H-terminated GaN(0001), reaction Ga(CH3)3(g) + H* → Ga(CH3)2* + CH4(g) (exchange with a surface group; the molecule's C atom bonds to the surface group's H atom, and the rest of the molecule stays on the surface) at a surface Ga atom, fractional H surface coverage 0.75, slab supercell with 1.05 nm² surface area per side by r²SCAN+rVV10 (remark: not checked against measurements; other bonds change too; the product isn't quite the equation's) -> E_rxn (separated products vs. separated reactants) 0.22 eV, ΔE_rxn from the separated reactants to the adsorbed products, prior to desorption 0.09 eV, energy required to desorb the gaseous product 0.14 eV
calcium-doped tetragonal HfO2 (space group P42/nmc) with Ca on 3.12% of its cation sites and compensating vacancies on 1.56% of its O sites, lattice-matched to the polar phase's (111) plane under 0% biaxial strain, own minimum-energy orientation, cation disorder from a single Hf31CaO63 SQS by DFT-PBEsol (remark: the same calculation in r2SCAN+rVV10 missed its lab check; the tetragonal cell is distorted, and is tetragonal only on average) -> energy above the polar Pca2_1 film 49.0 meV per formula unit
diamond cubic Si (Fd-3m, #227), V_{Si}–Bi_{Si} pair, N↑ − N↓ equivalent to 2 μB at q = +1 and 1 μB at q = 0 by HISS + one-dimensional multiphonon theory with HSE06 coupling (remark: the spin is unsure; may be a broken-symmetry spin state; from an extrapolated curve; such values missed their lab check badly, and real capture can be far faster) -> direct non-radiative multiphonon capture cross-section for holes at room temperature, defect initially in charge state 0 1.4e-15 cm²
2-atom Rh cluster on the bare TiC(100) surface, unreacted with the surface by r²SCAN+rVV10 (remark: this method missed its lab check) -> energy of the heaped or upright form less the flat-lying form 3.16 eV